Computed values

2H-AlN, complex formed by a nitrogen self-interstitial and a nitrogen self-interstitial (N$_{\mathrm{i}}$–N$_{\mathrm{i}}$), charge -1, spin 1/2, about C1 symmetry, nucleus: N with 4 Al at 1.84 to 2.00 Å, 2.32 Å from the atom with the most spin | HSE | N$_p$↑ − N$_p$↓ in the atom's PAW sphere: 0.068 electrons
monoclinic ZrO$_2$ (space group P2$_1$/c), complex formed by interstitial hydrogen and a calcium substitutional on zirconium (H$_{\mathrm{i}}$–Ca$_{\mathrm{Zr}}$), charge 0, spin 1/2, about C1 symmetry, nucleus: O with 2 Zr at 2.09 to 2.14 Å, 1 O at 2.30 Å and 1 Ca at 2.50 Å, with the most spin | HSE (remark: this charge is never the stable one) | N$_p$↑ − N$_p$↓ in the atom's PAW sphere: 0.542 electrons